formula  space group  case  theory  calculated maximum gap around the Fermi energy [eV]  calculated energy gap between occupied and unoccupied states [eV]
ScGa3Al3N7  Cm  P substituting for N (PN) (site 3 of 7), 1 in 21  r2SCAN+D3(BJ)  2.768  2.768